Computed values

[HSE06 + spin-orbit coupling] GaO3Sc in #185, p-type carriers: Seebeck coefficient at 300 K (doping 1e+18 per cm³) = 756 μV/K, Seebeck coefficient at 300 K (doping 1e+19 per cm³) = 558 μV/K, Seebeck coefficient at 300 K (doping 1e+20 per cm³) = 361 μV/K, Seebeck coefficient at 300 K (doping 1e+21 per cm³) = 177 μV/K
[r²SCAN+U+rVV10] F12FeTa2 in #2: percent change of axes for 1 percent of volume (a) = 0.43, percent change of axes for 1 percent of volume (b) = 0.22, percent change of axes for 1 percent of volume (c) = 0.38